Computed values

corundum (Al2O3), Cl_O-H_i associate, charge 0; r2SCAN (remark: such values missed their lab check); initial-state O 1s core-level shift (CLS) in binding energy vs. pristine bulk, mean over 2 atoms 1.6 Å from the defect centre 0.06 eV; O 1s binding energy shift relative to defect-free bulk in the initial-state approximation (single atom 2.4 Å from the defect centre) 0.17 eV; O 1s binding energy shift from the defect-free crystal in the initial-state approximation, for one atom 2.6 Å from the defect centre (lower value of 2 site types at this distance) -0.23 eV; initial-state chemical shift of the oxygen 1s binding energy, referenced to the perfect lattice, for the atom with the higher value of 2 distinct kinds lying 2.6 Å from the centre of the defect 0.03 eV; O 1s binding energy shift relative to defect-free bulk in the initial-state approximation (single atom 2.7 Å from the defect centre) -0.37 eV; O 1s binding energy shift relative to defect-free bulk in the initial-state approximation (single atom 2.9 Å from the defect centre) -0.16 eV